Within BEEF-vdW, a sheet of YBiO2I2 (P4mm) (1 ML) is found to have a calculated Eg of 1.88 eV.

Within vdW-DF2, Hf substituting for Zr in K2Li2ZrTe4 (C2) (1 in 4) is found to have a calculated largest spacing between adjacent energy levels near the Fermi level of 1.510 eV and a calculated gap between the highest occupied and lowest unoccupied levels of 1.510 eV.

The (110) facet of WRu2Si (P4/mmm) (8.1-Å-thick slab) was studied in HSEsol+SOC (remark: doubtful: it includes the strain energy of another functional's geometry), where its specific surface energy equals 3.05 J/m².

Within HSE, CuAg3In4Te8 (R3m) (remark: doubtful: it includes the strain energy of another functional's geometry) is found to have a heat of formation of -0.35 eV/atom.

Within vdW-DF-C09, Cs3RbOBr2 (Immm) (remark: doubtful: it includes the strain energy of another functional's geometry) is found to have a heat of formation of -1.84 eV/atom.

Within r2SCAN+D3(BJ)-ATM, an arsenic-on-oxygen substitution (2-fold site) in Ba5V5O14 (P-3m1) (on 1 of 14 sublattice sites) is found to have a substitutional energy of 4.43 eV.

A rubidium-on-potassium substitution (next to 6 Br) in K5HBr4 (I4/mmm) (on 1 of 15 sublattice sites) was studied in HSE (remark: doubtful: it includes the strain energy of another functional's geometry), where its substitutional energy equals 0.05 eV.

The (100) facet of Ag2CuSn (Pmmn) (6.9-Å-thick slab) was studied in r²SCAN, where its specific surface energy equals 0.77 J/m².

Nb substituting for Hg in stannite Cu2HgSiTe4 (I-42m) (1 in 5) was studied in r²SCAN (remark: doubtful: the moment doesn't fit the electron count, so bands are partly filled on this k-mesh), where its net spin magnetization integrated over the cell equals 1.5 μB and its maximum local spin moment equals 1.277 μB.

The (11-20) facet of CoNiCu6 (P3m1) (6.2-Å-thick slab) was studied in HSE, where its N(E) within ~0.2 eV of EF equals 0.224 states/eV per atom, its spin polarisation near the Fermi level equals 0.21 % and its maximum local spin moment equals 2.060 μB.

Within PET-OMat-S (machine-learned potential), a neutral niobium vacancy (next to 3 Nb, 12 V and 1 Zr) in ZrNb3V8 (P3m1) (relative to the pure elements, supercell of 36 atoms) is found to have a formation energy of 4.64 eV.

Within GGA-PBEsol, the (101) surface of ScZr4Co5 (P4/mmm) (9.2 Å film) is found to have a work function of 3.83 eV.

The (10-11) facet of Pd2AgSn4 (R-3m) (11.2-Å-thick slab) was studied in r2SCAN+D3(BJ), where its work function equals 4.39 eV.

ordered Al0.75Ga0.25N (I-42m) was studied in BLYP+D3(BJ), where its volume equals 10.8 A^3/atom.

Within r2SCAN+rVV10, Mn substituting for Cu in L12 AuCu3 (Pm-3m) (1 in 24) (remark: doubtful: it includes the strain energy of another functional's geometry) is found to have a substitutional energy of -0.26 eV.

The (110) facet of Nb5Cu (P4/mmm) (4.7-Å-thick slab) was studied in HSE, where its N(E) within ~0.2 eV of EF equals 0.949 states/eV per atom.

A neutral vanadium vacancy in Na2NiVF7 (Imma) (supercell of 44 atoms) was studied in HSE (remark: not the ground state), where its average nearest-neighbor outward relaxation at the defect site equals 0.598 Å and its maximum displacement of a host atom from its unrelaxed position equals 1.068 Å.

Within LDA, a phosphorus-on-tellurium substitution in zincblende magnesium telluride (on 1 of 16 sublattice sites) (remark: doubtful: it includes the strain energy of another functional's geometry) is found to have a substitutional energy of 2.15 eV.

The (110) surface of ZrMoO4 (I41/amd) (5.3 Å film) was studied in HSE, where its maximum local spin moment equals 1.441 μB.

ZnGa2Po3Te (Cm) was studied in SCAN0 (remark: doubtful: it includes the strain energy of another functional's geometry), where its formation energy referenced to the Fmm2 phases of ZnGa2Po4 and ZnGa2Te4 equals 1.387 meV per atom.

Within HSE, the (110) facet of Ag2PdO2 (C2/m) (11.3-Å-thick slab) is found to have a specific surface energy of 1.25 J/m².

A neutral tantalum vacancy in Ta3V3Rh2 (R32) (supercell of 32 atoms) was studied in rev-vdW-DF2, where its N(E) within ~0.4 eV of EF equals 0.980 states/eV per atom.

Within PBEsol+D3, Ga6N5P (R3) (remark: doubtful: it includes the strain energy of another functional's geometry) is found to have a heat of formation of -0.61 eV/atom.

Sn substituting for In (site 2 of 3) in LaCu6In6 (C2/m) (1 in 12) was studied in HSE12, where its N(E) within ~0.4 eV of EF equals 0.218 states/eV per atom.

The (110) facet of FeRh5Pt4 (P4/mmm) (7.7-Å-thick slab) was studied in GGA-PBEsol (remark: not the ground state), where its N(E) within ~0.2 eV of EF equals 1.571 states/eV per atom, its spin polarisation near the Fermi level equals 2.69 % and its maximum local spin moment equals 2.973 μB.

Neutral platinum on the ruthenium site in Ru2CoPtAl4 (Cmmm) (supercell of 32 atoms) was studied in r2SCAN+rVV10, where its N(E) within ~0.4 eV of EF equals 0.266 states/eV per atom, its spin polarisation near the Fermi level equals 5.11 %, its net spin magnetization integrated over the cell equals 2.287 μB and its maximum local spin moment equals 1.038 μB.

The (11-20) surface of La2AgIn3 (P3m1) (4.9 Å film) was studied in HSE, where its work function equals 3.67 eV.

An aluminum-on-germanium substitution (next to 2 Ni, 2 Pt and 6 Ti) in Ti3Pt2NiGe3 (Imm2) (on 1 of 12 sublattice sites) was studied in GGA-PBEsol, where its substitutional energy equals 0.84 eV.

Within GGA-PBEsol, ordered YPt5Al1.5Ga0.5 (Amm2) is found to have a heat of formation of -1.02 eV/atom.

Within LDA, the (100) facet of HfGe2BiO8 (I-4m2) (3.4-Å-thick slab) (remark: doubtful: it includes the strain energy of another functional's geometry) is found to have a specific surface energy of 1.05 J/m².

The (010) facet of Mg2ZnO3 (Cmmm) (19.1-Å-thick slab) was studied in r²SCAN, where its electron affinity equals 2.30 eV.

The (0001) facet of MnAu3 (P63/mmc) (4.7-Å-thick slab) was studied in optPBE-vdW (remark: not the ground state), where its N(E) within ~0.2 eV of EF equals 0.347 states/eV per atom and its maximum local spin moment equals 4.094 μB.